## free pair of neutral niobium and palladium atoms, lowest electronic state found, relative to the separate atoms
scalar-relativistic r2SCAN results
remark: not checked against measurements
interaction energy (0.3 Å apart): 11101.2 eV
interaction energy (0.35 Å apart): 7610.8 eV
interaction energy (0.4 Å apart): 5306.1 eV
interaction energy (0.45 Å apart): 3739.7 eV
interaction energy (0.5 Å apart): 2723.8 eV
interaction energy (0.6 Å apart): 1552.7 eV

## Ge(110) surface with all other surface sites capped by H, reaction B2H6(g) → BH3* + BH3(g) (dissociative adsorption) at two bonded surface atoms (bare Ge and bare Ge), 1.36 nm² cell
RPBE//r2SCAN+rVV10 results
remark: not checked against measurements
adsorption energy before reaction (negative if bound): 0.19 eV
reaction energy (from the separated reactants to the separated products): 1.25 eV
reaction energy (from the separated reactants to the separated products, at the best site found): 1.40 eV